Calculated properties

Crystal & Symmetry & Theory & Lightness (L*) & a* & CIELAB b* & C*ab \\
\hline
Y5GeSe5 & C2/m, no. 12 & r²SCAN+rVV10 & 56 & 6 & 0.00 & 6 \\
LaAgIn & P-6m2, no. 187 & r2SCAN & 81 & -5 & 14 & 15 \\
Zr2Rh2Ga3 & C2/m & r2SCAN & 75 & 3 & 3 & 4 \\
Ta5W & P4/mmm, no. 123 & r2SCAN & 72 & 2 & -1 & 3 \\
TaWTe4 & Pmn2_1, no. 31 & r²SCAN+rVV10 & 66 & 2 & -2 & 3 \\
CaMgZn & P4/nmm, no. 129 & r2SCAN & 90 & -1 & 8 & 9 \\
Ti3TaGe2C2 & P3m1, no. 156 & r2SCAN & 73 & 3 & -1 & 4 \\
Mg2Cu9In & R-3m & r2SCAN & 87 & 4 & 7 & 9 \\
BaLaPt8B2 & P6/mmm, no. 191 & r2SCAN & 78 & 0.00 & 1 & 1 \\
MgHf2Ag & P4mm & r2SCAN & 81 & 0.00 & 0.00 & 1 \\
Hf2BBi & R-3m, no. 166 & r2SCAN & 81 & 1 & 6 & 6 \\
NbPtGa & P6_3/mmc, no. 194 & r2SCAN & 79 & 1 & 1 & 2 \\
W2Ga3Al4 & C2/m, no. 12 & r2SCAN & 75 & 0.00 & -2 & 3 \\
Mg2ZrRh4Sn & P4/mmm, no. 123 & r2SCAN & 77 & -1 & 2 & 3 \\
CaYPd4Ga2 & P-6m2, no. 187 & r2SCAN & 76 & 9 & 9 & 13 \\
Sc2ZrNi4Si4 & Immm & r2SCAN & 76 & -3 & 5 & 6 \\
HfZrPd & P4/nmm, no. 129 & r2SCAN & 82 & 2 & 5 & 5 \\
Sc5Ni2 & Ibam & r2SCAN & 75 & 2 & 0.00 & 2 \\
Sc2Rh3In & P-3m1, no. 164 & r2SCAN & 73 & 6 & 9 & 10 \\
ScHf2AuN & P4/mmm & r2SCAN & 76 & -2 & -4 & 5 \\
AuGaAl & P4/nmm, no. 129 & r2SCAN & 75 & 10 & -7 & 12 \\
Ca2PdCu3Ga4 & P-4m2, no. 115 & r2SCAN & 90 & -2 & 7 & 7 \\
ScPd9Zn2 & P4/mmm, no. 123 & r2SCAN & 82 & -6 & -4 & 7 \\
CuAu6Al & Cmmm, no. 65 & r2SCAN & 85 & 0.00 & 12 & 12 \\